DFT results

Task: estimate the PBEsol result for YTaN₂O (P2₁/c, monoclinic).
Answer: density 8.493 g/cm^3, average nearest-neighbor distance 2.074 angstrom, lattice constant a 5.585 angstrom, b-axis lattice constant 5.593 angstrom, cell parameter along the c axis 7.858 angstrom and β (conventional cell) 90.06 °